Simulation summary

HfGe$_{2}$SiO$_{8}$ (Cmmm, orthorhombic) was studied in MACE-MPA-0+D3(BJ) (machine-learned potential), where its bulk elastic modulus equals 236 GPa.

Pd3PtGe2Ga2 (Pm) was studied in SevenNet-l3i5 (machine-learned potential), where its bulk elastic modulus equals 112 GPa.

Within PET-OMAD-S (machine-learned potential), Ti$_{3}$CN$_{2}$ (C2/c, monoclinic) is found to have a bulk elastic modulus of 272 GPa.

Ti$_{2}$Co$_{2}$GeSi (P$\bar{6}$, hexagonal) was studied in PET-OMat-S (machine-learned potential), where its bulk elastic modulus equals 171 GPa.